Calculated properties

gaseous Ti(NMe2)3, name: tris(dimethylamido)titanium by binary-encounter-Bethe (BEB) theory on Hartree-Fock orbitals with an ωB97M-V threshold (remark: not checked against measurements) → Maxwell-averaged electron ionisation rate coefficient ⟨σv⟩ at Te = 2 eV 1.2e-15 m³/s, Maxwell-averaged electron ionisation rate coefficient ⟨σv⟩ at Te = 3 eV 6.8e-15 m³/s
C vacancy near the nitrided SiO2/4H-SiC interfaces on both polar faces, 6.4 Å into the 4H-SiC from interface 1, the Si face, (0001), of 4H-SiC against nitrided SiO2, at a site bonded to 4 Si by TASK (remark: one site in one model; the same calculation in HSE06 missed its lab check) → trap energy ET − EV for the +2/+1 transition, with EV of 4H-SiC 1.20 eV, trap energy ET − EV for the +1/0 transition, with EV of 4H-SiC 1.24 eV, trap energy ET − EV for the 0/-1 transition, with EV of 4H-SiC 2.54 eV, trap energy ET − EV for the -1/-2 transition, with EV of 4H-SiC 2.41 eV
bare m-HfO2(001) surface, Si atom (in H7NSi3; bonded to 3 H and N) of reacted trisilylamine (split into H8NSi3 (on Hf and O) and H (on Hf)), at a coverage of 0.95/nm² by PBEsol ΔSCF on r²SCAN+rVV10 geometries (remark: its lab check passed, but had no case like this; the surface is metastable, as it has a lower form; other products may be lower) → binding energy Eb of the silicon 2p3/2 level with respect to the vacuum level of the surface without adsorbates (calibrated to one measured line) 106.33 eV
V_OH defect (one H inside an O vacancy) in a-In-Si-Zn-O with In:Si:Zn = 3:1:2, site mean by r2SCAN meta-GGA (remark: a learned potential made the glass; not checked against measurements) → lowest Eb, metal-bound H → OH, single hop, charge +1 1.07 eV, min. hopping barrier (single hop), H moving among metals, charge state +1 1.34 eV